Calculated properties

| Compound | Case | Theory | Remark | Result |
|---|---|---|---|---|
| gas-phase oxidative addition Ru(CH3)Cp(CO) + SiH2Cl2 → RuH(SiHCl2)(CH3)Cp(CO) | - | ωB97X-D3(BJ) | the bond is only partly broken in the product | q_Hirshfeld(Ru) in the product 0.31 e |
| gas-phase reaction Ru(C2H5)Cp(CO)2 + cyclo[OSiH2OSiH2] → Ru(OSiH2OSiH2CH2CH3)Cp(CO)2 | second reactant: a molecular model of a siloxane ring of two Si; surface modeled: silica | ωB97X-D3(BJ) | - | q_Hirshfeld(Ru) in the product 0.40 e; partial charge on the reaction-site silicon of the product (Hirshfeld) 0.39 e |
| gas-phase oxidative addition Ru(C2H5)Cp(CO) + CH3OH → RuH(C2H5)(CH3O)Cp(CO) | - | ωB97X-D3(BJ) | a species has a lower, rearranged form | q_Hirshfeld(Ru) in the product 0.43 e |
| RuCl2(CO)2 + NH3 → RuH(NH2)Cl2(CO)2 (gas phase, oxidative addition) | - | ωB97X-D3(BJ) | - | q_Hirshfeld(Ru) in the product 0.42 e |
| Ru(C6H6) + H2O → RuH(C6H6)(OH) (gas phase, oxidative addition) | - | ωB97X-D3(BJ) | - | q_Hirshfeld(Ru) in the product 0.34 e |
| gas-phase oxidative addition Ru(C2H5)Cp(CO) + HI → RuH(C2H5)CpI(CO) | - | ωB97X-D3(BJ) | a species has a lower, rearranged form | q_Hirshfeld(Ru) in the product 0.34 e |
| gas-phase oxidative addition Ru(C2H5)Cp(CO) + HCl → RuH(C2H5)CpCl(CO) | - | ωB97X-D3(BJ) | a species has a lower, rearranged form | q_Hirshfeld(Ru) in the product 0.38 e |
| addition reaction RuO4 + SiH4 → RuO2(SiH3O)(OH) in the gas phase | - | ωB97X-D3(BJ) | - | q_Hirshfeld(Ru) in the product 0.91 e; q_Hirshfeld(Si) in the product 0.38 e |
| the gas-phase reaction RuO4 + Si(OH)(NH2)3 → RuO3(OSi(NH2)3)(OH) | second reactant: a molecular model of a silanol on nitride; surface modeled: silicon nitride | ωB97X-D3(BJ) | a species has a lower, rearranged form | q_Hirshfeld(Ru) in the product 1.05 e |
| gas-phase reaction Ru(dmbd)(CO)2 + Si(OH)(NH2)3 → RuH(OSi(NH2)3)(dmbd)(CO)2 | second reactant: a molecular model of a silanol on nitride; surface modeled: silicon nitride; dmbd: 2,3-dimethylbutadiene | ωB97X-D3(BJ) | the new group bends back onto the metal, which a surface may not allow; the path may end in a higher isomer of the product | q_Hirshfeld(Ru) in the product 0.33 e |
| the gas-phase reaction Ru(C2H5)Cp(CO)2 + cyclo[OSiH2OSiH2OSiH2OSiH2] → Ru(OSiH2OSiH2OSiH2OSiH2CH2CH3)Cp(CO)2 | second reactant: a molecular model of a siloxane ring of four Si; surface modeled: silica | ωB97X-D3(BJ) | - | q_Hirshfeld(Ru) in the product 0.40 e; partial charge on the reaction-site silicon of the product (Hirshfeld) 0.39 e |
| gas-phase oxidative addition Ru(PhEt) + Si2H6 → Ru(PhEt)(SiH3)2 | PhEt: ethylbenzene | ωB97X-D3(BJ) | a species has a lower, rearranged form; the bond is only partly broken in the product; a species is a high-lying triplet, not what would really form | q_Hirshfeld(Ru) in the product 0.17 e |